Simulation summary

Pb2GeSi5 [Cm]
functional: GGA-PBE
ΔEf: 0.3 eV/atom

In3Au5Se4 (indium gold selenide) [C2/m]
functional: MACE-MPA-0 (machine-learned potential)
ΔEf: -0.1 eV/atom

WTiMo2S8 (tungsten titanium molybdenum sulfide) [Pm]
functional: rev-vdW-DF2
ΔEf: -1.0 eV/atom

CuBiS2 [Amm2]
functional: PET-OMAD-S (machine-learned potential)
ΔEf: -0.2 eV/atom
experiment: CuBiS2 (Pnma): formation enthalpy -138.2 kJ/mol, or -0.3581 eV/atom (298 K, EMF)

MgHg3Zn4S8 [Pm]
functional: SevenNet-0 (machine-learned potential)
ΔEf: -0.6 eV/atom

TaRu2 [Fd-3m]
functional: rSCAN
remark: doubtful: it includes the strain energy of another functional's geometry
ΔEf: -0.1 eV/atom

Y4N3F3 [P2/m]
functional: GGA-PBE
ΔEf: -2.4 eV/atom

Ti-Co-Al compound Ti4CoAl7 [Imm2]
functional: SevenNet-l3i5 (machine-learned potential)
ΔEf: -0.5 eV/atom

Si2CGe [Cm]
functional: GGA-PBE
remark: doubtful: it includes the strain energy of another functional's geometry
ΔEf: 0.3 eV/atom

CsRbScTlCl6 [F-43m]
functional: GGA-PBEsol
ΔEf: -1.9 eV/atom

YZnGaO4 (yttrium zinc gallium oxide) [R3m]
functional: r²SCAN
remark: doubtful: it includes the strain energy of another functional's geometry
ΔEf: -2.6 eV/atom

CdSnO2 (cadmium tin oxide) [P4/mmm]
functional: revTPSS
remark: doubtful: it includes the strain energy of another functional's geometry
ΔEf: -1.0 eV/atom